Calculated properties

At the HSE06 level, intermetallic LaY4In5 in P4/mmm shows a calculated bandgap energy of 0.0 eV. At the PBEsol level, the tin titanium vanadium nitride SnTiVN4 in Cmc21 shows a calculated bandgap energy of 0.0 eV. According to HSE06, intermetallic WNi2 in C2/m has a calculated bandgap energy of 0.0 eV. According to HSE06, the tantalum silicide Ta2Si in I4/mmm has a calculated bandgap energy of 0.0 eV. As measured, Ta2Si (I4/mcm) has a band gap of 0 eV (metallic, no gap). According to LDA, Sb2Te3 in R-3m (+1.5% biaxial strain in (10-10), no Poisson relaxation) has a calculated bandgap energy of 0.0 eV. When unstrained Sb2Te3 (rhombohedral, R-3m) is measured, the band gap is 0.3 eV. According to PBEsol+U, AuCu3-type UTl3 has a calculated bandgap energy of 0.0 eV. In the lab, it shows a band gap of 0 eV (AuCu3 type, metallic, no gap). At the PBEsol level, Nb5Ni in Cmmm (+2% uniaxial strain along [001]) shows a calculated bandgap energy of 0.0 eV. According to DD-r²SCANH, AsSeBr in P63mc has a calculated bandgap energy of 1.7 eV. At the r2SCAN level, ordered PbSe0.75Te0.25 in R3m shows a calculated bandgap energy of 0.9 eV. At the GLLB-SC level, ScSiSe3 in R-3 (+1.5% equibiaxial strain in (0001)) shows a calculated bandgap energy of 2.5 eV. According to r2SCAN, the cesium yttrium mercury selenide CsYHgSe3 in Cmcm (-0.75% [010] uniaxial strain) has a calculated bandgap energy of 1.9 eV. In experiments on unstrained CsYHgSe3 (orthorhombic, Cmcm), the band gap is 2.54 eV (single crystal, (001) face, measured on (001) crystal face). According to HSE06, intermetallic Ir3Pt4 in Imm2 (cell parameters taken from Ir3Co4) has a calculated bandgap energy of 0.0 eV. At the optB88-vdW level, the copper molybdenum oxide Cu6MoO8 in Pm-3 shows a calculated bandgap energy of 0.0 eV. At the B3PW91 level, In4Ga2Se5S in P3m1 (+2.4% [1-100] uniaxial strain, lateral dimensions fixed) (remark: doubtful: a control may not isolate what it is meant to, or may not be quite as described) shows a calculated bandgap energy of 1.3 eV. According to HSE06, Ca5Ir3S12 in P-62m has a calculated bandgap energy of 0.0 eV. According to r2SCAN, Co3In2 in P-3m1 has a calculated bandgap energy of 0.0 eV. At the HISS level, the indium niobium oxide InNbO4 in P-1 shows a calculated bandgap energy of 4.9 eV. At the GW (G0W0 from HSE06) level, KNaZnCdSbP in P3m1 shows a calculated bandgap energy of 1.1 eV. According to r2SCAN, intermetallic Ti3AuIn2 in P4/mmm (+3% biaxial strain in (001), no Poisson relaxation) has a calculated bandgap energy of 0.0 eV. According to evGW0@r²SCAN, PbSbAsO6 in P312 (on the lattice of BaSbAsO6) has a calculated bandgap energy of 4.6 eV. According to DD-PBE0, Mg2HgCdTe4 in P3m1 has a calculated bandgap energy of 1.2 eV. According to r²SCANh, Hg4Zn2S3Te3 in P3m1 (at p = 3 GPa) (remark: doubtful: the run may have ended in a false, metastable or unconverged electronic or spin state) has a calculated bandgap energy of 0.3 eV. At the PBEsol+DMFT level, CoTeCl in P21/m shows a calculated bandgap energy of 0.5 eV. At the HISS level, InNi8CuSn2 in P3m1 (on the lattice of PdNi8CuSn2) shows a calculated bandgap energy of 0.0 eV.